First-principles data

Task: estimate the HSE06-D3(BJ)//r2SCAN+rVV10 with a ωB97M-V cluster correction result for the etch step (*O)3HfF + HCl(g) → (*O)2HfClF···*OH (HCl adding across the Hf-O back bond; Hf in place of the reacting Si atom) on hydroxylated α-cristobalite SiO₂(101) (4.9 OH/nm², single silanols) (cell area 1.63 nm²) (remark: not checked against measurements).
Answer: reaction energy (from the separated reactants to the product) -0.69 eV

Task: estimate the hybrid DFT (HSE06) result for the F_O–V_Al pair in θ-aluminum oxide (most stable configuration of each charge state) (remark: the supercell may bias an open shell's anisotropy; not checked against measurements).
Answer: transition level above the valence band top at a hydrostatic volume change of -1.5% (0/-1) 1.148 eV, transition level above the valence band top at a hydrostatic volume change of +1.5% (0/-1) 1.224 eV, transition level above the valence band top at -2% biaxial strain in the (001) plane (0/-1) 1.039 eV, transition level above the valence band top at +2% biaxial strain in the (001) plane (0/-1) 1.344 eV, transition level above the valence band top at -1% strain under uniaxial stress along [100] (0/-1) 1.149 eV and transition level above the valence band top at +1% strain under uniaxial stress along [100] (0/-1) 1.222 eV

Q: What does PBE0-D3(BJ)//ωB97X-D3(BJ) give for the gas-phase reaction CH3C(O)OH + Si(NH2)4 → NH3 + Si(NH2)3(OC(O)(CH3)) (second reactant: a molecular model of an amino group; surface modeled: silicon nitride) (remark: not checked against measurements)?
A: The activation enthalpy at 298 K (from separated reactants, singlet path) is -25.4 kJ/mol.

Q: What does DFT (r2SCAN) give for an unsupported (111) film with a thickness of 1.07 nm, made of NiAl (nickel monoaluminide) (space group No. 221) (13 atomic planes, both outermost planes Al, [1-21] transport at 300 K) (remark: not checked against measurements)?
A: The ballistic conductance per width (Fermi level shifted by -0.2 eV) is 10.9 G₀/nm, the ballistic conductance per width (Fermi level shifted by -0.1 eV) is 10.1 G₀/nm, the ballistic conductance per width (Fermi level shifted by +0.1 eV) is 9.98 G₀/nm and the ballistic conductance per width (Fermi level shifted by +0.2 eV) is 10.9 G₀/nm.

Q: What does PBEsol on rescaled r2SCAN geometries (VASP) give for Si substituting for P at the (110) antiphase boundary in GaP (gallium(III) phosphide) (space group No. 216) (laterally shifted from the ideal geometry, q = -1, referenced to the corresponding bulk site) (remark: not checked against measurements; the reference site may not be converged)?
A: The site energy (1.0 Å from the fault's middle, beside 1 P and 3 Ga) is -0.464 eV and the site energy (2.9 Å from the fault's middle, beside 4 Ga) is 0.071 eV.

Task: estimate the r2SCAN+rVV10 result for the etch step *AlF + *NH + HF(g) + HF(g) → *AlF-F + *NH-H + HF(g) (HF splitting its H-F bond over AlF and NH, with a second HF as the proton's relay) on (10-10) face of AlN with one F adsorbed on each topmost Al site and one H on each topmost N site (cell area 0.93 nm²).
Answer: highest occupied level of the slab (after the step, with any gaseous product gone, relative to vacuum) -8.41 eV, lowest unoccupied level of the slab (after the step, with any gaseous product gone, relative to vacuum) -3.18 eV and change in the cell's outward dipole (after the step, with any gaseous product gone, from the surface before the step) 0.07 e Å

Q: What does CCSD(T)//ωB97X-D3(BJ) give for the gas-phase DI process e⁻ + Ru(C₄H₆)(CO) → 2e⁻ + Ru(C₄H₆)⁺ + CO (ligand: butadiene) (remark: not checked against measurements; some of this molecule's thresholds have a large triples correction)?
A: The thermochemical threshold energy at 0 K is 8.69 eV.

Task: estimate the ωB97X-D3(BJ) result for the product complex of the gas-phase ligand exchange Pt(MeCp)(CH3)3 + AlH3 → PtH(MeCp)(CH3)2 + AlH2(CH3) (singlet state).
Answer: Pt-C distance (bond that the reaction breaks) 3.78 Å, Pt-C Mayer bond order (bond that the reaction breaks) 0.00, Al-H distance (bond that the reaction breaks) 2.04 Å, Al-H Mayer bond order (bond that the reaction breaks) 0.18, Pt-H distance (bond that the reaction forms) 1.56 Å and Pt-H Mayer bond order (bond that the reaction forms) 0.70

Q: What does vdW-DF2 give for the HCl adsorption complex on clean Cu(100) (undissociated, 0.99 molecules/nm²) (remark: the same calculation in r2SCAN+rVV10 missed its lab check; at best metastable, as a reacted form is lower in r2SCAN+rVV10)?
A: The adsorption energy (negative if bound) is -0.17 eV.

Task: estimate the r2SCAN+rVV10 result for a free-standing (-111) slab of monoclinic (P21/c) Hf₀.₅Zr₀.₅O₂ with 5 cation layers (alternating Hf and Zr planes, 2 H₂O adsorbed per 44 Å² cell on each surface) (remark: not checked against measurements; sensitive to the arrangement of H).
Answer: mean bond length of OH bound to 2 cations (at the face with the higher vacuum level) 2.20 Å, mean Bader charge of OH bound to 2 cations (at the face with the higher vacuum level) -0.69 e, mean bond length of H2O bound to 1 cation (at the face with the higher vacuum level) 2.31 Å and mean Bader charge of H2O bound to 1 cation (at the face with the higher vacuum level) 0.01 e

Q: What does r2SCAN with HSE06 band edges give for Siᵢ in cuprite (copper(I) oxide) (remark: a lower state may be missing; spin-orbit coupling matters here, and is left out; the carriers probably lie mostly on the host's atoms)?
A: The transition level above valence band (0/-1) is 1.48 eV and the transition level below conduction band (0/-1) is 0.56 eV.

Task: estimate the DFT (r2SCAN) result for single-layer GeSe with the SnS-type structure (+4% strain in the ZZ direction, AC lattice constant fixed, relaxed from a polar geometry) (remark: not checked against measurements).
Answer: 2D stress along the armchair axis (positive if tensile) 0.62 N/m and 2D stress along the zigzag axis (positive if tensile) 1.55 N/m

Q: What does a collision-limit estimate on ωB97M-V//PBE0-D3(BJ) give for the gas-phase reaction Ta(NMe2) → Ta + NMe2 (remark: not checked against measurements; spin-orbit coupling is treated only roughly)?
A: The log10 of an upper bound on the high-pressure rate constant in s⁻¹ (200 °C) is -15.6, the log10 of an upper bound on the high-pressure rate constant in s⁻¹ (300 °C) is -10.0 and the log10 of an upper bound on the high-pressure rate constant in s⁻¹ (400 °C) is -6.1.

Q: What does rev-vdW-DF2 on r2SCAN+rVV10 geometries give for one N2 molecule in low-k organosilicate glass (SiCOH) with a 2:3 CH3:Si ratio (Si₂₇C₁₈O₄₅H₅₄ supercell) (at the bottleneck in one periodic cell, closest contact 2.45 Å between N of the gas and H of the glass, opening centred 1.8 Å from the nearest atom of the undisturbed structure) (remark: not checked against measurements; the glass is a bond-switching model; the gas only turns or shifts at the saddle; the top is approximate, as no saddle converged)?
A: The barrier to permeation (highest point of the easiest path through the glass, relative to the free gas) is 0.25 eV and the barrier to diffusion (highest point of the easiest path through the glass, relative to the lowest site) is 0.46 eV.

Q: What does rev-vdW-DF2 give for the CH₃CHCHC adsorbate on the Al/Ir-terminated IrAl(110) facet (remark: this method missed its lab check)?
A: The formation energy (against CH4(g) and H2(g)) is 3.93 eV.

Task: estimate the LAK on r2SCAN geometries result for 3C-SiC (F-43m) with Bi on 3.7% of the C sites (1.8×10²¹ cm⁻³) (periodic array of neutral dopants, at the undoped r2SCAN lattice, no spin-orbit coupling) (remark: the same calculation in HSE06 missed its lab check).
Answer: computed change in the band gap (undoped host with as many electrons in jellium) -0.060 eV, optical effective mass (undoped host with as many electrons in jellium) 0.385 m_e and unscreened plasma energy (undoped host with as many electrons in jellium) 2.53 eV

Q: What does ωB97M-V/SMD//B3LYP-D4 give for the Si etch reaction in which OH⁻(aq) accompanied by N(CH₃)₄⁺(aq) cleaves the Si-Si bond of the model cluster Si(OH)₃-SiH₃ (1 M pre-complexed etchant, +3 explicit H2O, associative route) (remark: this method missed its lab check; the change with temperature is unreliable)?
A: The Gibbs energy barrier at 80 °C (largest rise from the reactants or any minimum reached first) is 51.3 kJ/mol and the log10 of the Eyring rate per bond in s⁻¹ (80 °C, 1 mol/L of preassociated etchant) is 5.3.

Q: What does HSEsol give for Ag_Ga in InGaZnO₄ (IGZO) (space group No. 10) (cation-ordered supercell, global-minimum configuration found per charge state) (remark: not checked against measurements)?
A: The relaxation volume (charge 0) is 6.1 Å³, the slope of the formation energy with tensile biaxial strain in the (001) plane (charge 0) is -165 meV/% and the slope of the formation energy with tensile strain under uniaxial stress along [100] (charge 0) is -45 meV/%.

Task: estimate the DD-RSH-CAM result for Ba on Sn's site in rutile SnO2 (space group P42/mnm) (remark: the host's gap may be too wide).
Answer: transition level above valence band (+2/0) 1.55 eV, transition level below conduction band (+2/0) 2.59 eV, transition level above valence band (0/-1) 2.10 eV, transition level below conduction band (0/-1) 2.05 eV, transition level above valence band (-1/-2) 2.60 eV and transition level below conduction band (-1/-2) 1.54 eV

Task: estimate the LAK on r2SCAN geometries result for an O atom (bonded to 4 Zn; 3.01 Å from the defect) at an O vacancy holding one H (charge +1; as H on metal; the missing O was bonded to 2 Ga and 1 Zn; nearest metals Ga at 1.7 Å, Zn at 1.8 Å, Ga at 3.0 Å, Zn at 3.5 Å and Zn at 3.5 Å) in amorphous Ga-Zn oxide (Ga:Zn = 1:5) (remark: such values missed their lab check; a learned potential made the glass; includes a lasting rearrangement of the glass).
Answer: quadrupole coupling C_Q of ¹⁷O -1.54 MHz

Task: estimate the DFT (r2SCAN) result for Ru at the coincidence interface of Rh(111) with O-terminated α-quartz SiO2(0001) (one solute atom per 0.81 nm², matched at 13:4 surface cells, rotated by 13.9°, SiO2 strained by -1.5% and -1.5%) (remark: not checked against measurements; an idealized interface, with no sites tried inside the SiO2).
Answer: segregation energy from a substitutional site in bulk Rh (negative if bound) (most stable site) -0.24 eV

Task: estimate the PBEsol on rescaled r2SCAN geometries result for a free-standing [0001] nanowire (d = 1.18 nm) of MoP (molybdenum phosphide) (space group No. 187) (periodic Mo₁₂P₁₂ cell of 24 atoms, current parallel to the wire, at 300 K) (remark: not checked against measurements).
Answer: ballistic conductance 10.5 G₀, ballistic conductance per cross-sectional area 0.756 ×10¹⁵ S/m², ratio to the bulk's ballistic conductance per area 0.997 and ratio to the bulk's conductivity (at the same constant relaxation time) 0.610

Q: What does r2SCAN+rVV10 give for the reaction HfBr* + F* + SiBr4(g) → HfBr2* + SiFBr3(g) at a top Hf atom (originally bonded to 6 F) on amorphous HfF4 (1.39 nm² cell) (remark: not checked against measurements; one site of one small amorphous model)?
A: The reaction energy of the ligand's uptake is -0.28 eV.

Q: What does ωB97M-V//ωB97X-D3(BJ) give for the gas-phase reaction Si(CH3)3(NHSi(CH3)3) + SiCl(OSiH3)3 → SiCl(CH3)3 + Si(CH3)3(NHSi(OSiH3)3) (second reactant: a molecular model of a chloride; surface modeled: silica) (remark: not checked against measurements)?
A: The reaction enthalpy at 298 K is -33.2 kJ/mol, the Gibbs energy of reaction at 100 °C and 1 bar is -23.2 kJ/mol, the Gibbs energy of reaction at 200 °C and 1 bar is -20.9 kJ/mol, the Gibbs energy of reaction at 300 °C and 1 bar is -18.7 kJ/mol and the Gibbs energy of reaction at 400 °C and 1 bar is -16.5 kJ/mol.